Computed values

compound, symmetry, case, theory, remark, surface energy [J/m²]
RhF3 (11-20) surface, R-3c, 9.8 Å thick, BLYP, doubtful: it includes the strain energy of another functional's geometry, 1.1